OFR2 gives Rh2Sb (space group Fm-3m) a heat of formation of -0.30 eV atom⁻¹.

PBEsol predicts that RuRh2In (space group Fm-3m) has a heat of formation of 0.17 eV atom⁻¹.

r²SCAN gives CdZn3Se3Te (space group R3m) a heat of formation of -0.73 eV atom⁻¹.

PBEsol predicts that MnIrCu2 (space group I4/mmm) has a heat of formation of 0.08 eV atom⁻¹.

GAM gives Ru2PdSi2 (space group P4/mbm) a heat of formation of -0.90 eV atom⁻¹.

PET-OMAD-S (machine-learned potential) gives Sc4As3Se (space group Pm-3m) a heat of formation of -1.53 eV atom⁻¹.

r²SCAN+SOC predicts that Y2ZrScSn4 (space group Cm) has a heat of formation of -0.71 eV atom⁻¹.

HSE06 predicts that ScLaPt2Al2 (space group P-3m1) has a heat of formation of -1.21 eV atom⁻¹.

r²SCAN predicts that LuHfSbO6 (space group P312) has a heat of formation of -2.92 eV atom⁻¹.

PBEsol predicts that TaPd2 (space group I4/mmm) has a heat of formation of -0.46 eV atom⁻¹.

r²SCAN+D3(BJ) predicts that KYLuF7 (space group Amm2) has a heat of formation of -4.17 eV atom⁻¹.

TM predicts that WAlC2 (space group P3m1) has a heat of formation of 0.36 eV atom⁻¹.

HSE06 predicts that Ti2TaIr (space group P42/mmc) has a heat of formation of -0.62 eV atom⁻¹.

rev-vdW-DF2 predicts that HfVN2 (space group P-6) (remark: doubtful: it includes the strain energy of another functional's geometry) has a heat of formation of -1.35 eV atom⁻¹.

PBEsol gives AlGaTa2O8 (space group Cm) a heat of formation of -2.74 eV atom⁻¹.

PBEsol gives Mg3Hg3S4Te2 (space group P3m1) a heat of formation of -0.59 eV atom⁻¹.

r²SCAN gives zinc-blende ZnSe (space group F-43m) a heat of formation of -0.85 eV atom⁻¹. In experiments on it, the formation enthalpy is -163.2 kJ/mol (zincblende, 300 K).

r²SCAN predicts that SrCu3SO3 (space group Pm) (remark: doubtful) has a heat of formation of -1.04 eV atom⁻¹.

HSE06 predicts that full-Heusler Co2FeSn has a heat of formation of -0.23 eV atom⁻¹.

SevenNet-0 (machine-learned potential) predicts that MgCd2Ir2Ag (space group I4mm) (remark: doubtful: it relaxed to a cell whose proportions differ from the given one's by over 8%) has a heat of formation of 0.00 eV atom⁻¹.

RPA@r²SCAN predicts that CuPt-ordered Ga2PAs has a heat of formation of -0.47 eV atom⁻¹.

HSE06 predicts that YScCu4 (space group C2/m) has a heat of formation of -0.22 eV atom⁻¹.

MS0 gives Li3AgBr2 (space group I4/mmm) a heat of formation of -1.01 eV atom⁻¹.

LDA predicts that HfSi2GeO8 (space group Cmm2) (remark: doubtful: it includes the strain energy of another functional's geometry) has a heat of formation of -2.87 eV atom⁻¹.